When Mo substituting for P in monazite-type BiPO4 [P21/c] (1 in 4) is calculated with DFT-PBEsol, the substitution energy E_sub is 2.8 eV. When Sb substituting for Sn in Rh3BSn [I4/mcm] (1 in 6) is calculated with DFT-HSE06, the D(E) averaged from about 0.4 eV below to about 0.4 eV above EF is 0.289 states/eV per atom.